{"compound": "Nb3TaN4", "space_group": "C2", "method": "LDA", "remark": "doubtful: it includes the strain energy of another functional's geometry", "energy of mixing from NbN and TaN in the I41md structure [meV/atom]": -2.367}